Calculated properties

r2SCAN gives Hf$_3$Be$_4$C$_5$ (R$\bar{3}$m, no. 166) a ρ$_{ph}$(300 K) along the best-conducting direction (r2SCAN) of 39.60 μΩ-cm. r2SCAN gives ThCoGe$_3$ (I4mm, no. 107) a ρ$_{ph}$(300 K) along the best-conducting direction (r2SCAN) of 19.04 μΩ-cm, a maximum-to-minimum directional resistivity ratio from the r²SCAN functional of 2.96, an electrical resistivity due to phonon scattering at 77 K, calculated with Ziman's formula and the r2SCAN functional of 3.97 μΩ-cm, a temperature coefficient of resistivity (TCR) due to electron-phonon scattering at room temperature, calculated with r2SCAN of 0.361 % per K, a r2SCAN Drude scattering time τ at room temperature of 14.9 fs and an unscreened plasma frequency ω$_p$ from the r²SCAN functional of 3.67 eV. r2SCAN predicts that ScTiBe$_{10}$ (P6/mmm, no. 191) has a ρ$_{ph}$(300 K) along the best-conducting direction (r2SCAN) of 17.41 μΩ-cm, a maximum-to-minimum directional resistivity ratio from the r²SCAN functional of 1.41, an electrical resistivity due to phonon scattering at 77 K, calculated with Ziman's formula and the r2SCAN functional of 1.87 μΩ-cm, a temperature coefficient of the phonon-limited resistivity at room temperature of 0.451 % per K, a r2SCAN Drude scattering time τ at room temperature of 14.7 fs and an unscreened plasma frequency ω$_p$ from the r²SCAN functional of 3.93 eV. r2SCAN gives LiMgCoNiGe$_2$ (P4mm, no. 99) a ρ$_{ph}$(300 K) along the best-conducting direction (r2SCAN) of 22.03 μΩ-cm, a maximum-to-minimum directional resistivity ratio from the r²SCAN functional of 3.72, an electrical resistivity due to phonon scattering at 77 K, calculated with Ziman's formula and the r2SCAN functional of 4.90 μΩ-cm, a temperature coefficient of resistivity (TCR) due to electron-phonon scattering at room temperature, calculated with r2SCAN of 0.361 % per K, a r2SCAN Drude scattering time τ at room temperature of 9.3 fs and an unscreened plasma frequency ω$_p$ from the r²SCAN functional of 4.24 eV. r2SCAN predicts that β1-V$_2$H has a ρ$_{ph}$(300 K) along the best-conducting direction (r2SCAN) of 17.92 μΩ-cm. r2SCAN gives KSrAg$_2$Sb$_2$ (P$\bar{3}$m1, no. 164) a ρ$_{ph}$(300 K) along the best-conducting direction (r2SCAN) of 12.74 μΩ-cm, a maximum-to-minimum directional resistivity ratio from the r²SCAN functional of 670.69, an electrical resistivity due to phonon scattering at 77 K, calculated with Ziman's formula and the r2SCAN functional of 3.77 μΩ-cm, a temperature coefficient of resistivity (TCR) due to electron-phonon scattering at room temperature, calculated with r2SCAN of 0.348 % per K, a r2SCAN Drude scattering time τ at room temperature of 22.2 fs and an unscreened plasma frequency ω$_p$ from the r²SCAN functional of 3.40 eV.